First-principles data

DFT (PBEsol) gives CdPbF$_6$ (R-3) an E$_f$ of -2.00 eV atom⁻¹.
DFT-LDA predicts that Ta2RuCu (Cmmm) has an E$_f$ of -0.07 eV atom⁻¹.
DFT-LDA predicts that MgYCu$_2$ (P4/mmm) has an E$_f$ of -0.13 eV atom⁻¹.
RPA@r²SCAN predicts that Mo$_2$AlRh (Pmm2) (remark: doubtful: it includes the strain energy of another functional's geometry) has an E$_f$ of -0.16 eV atom⁻¹.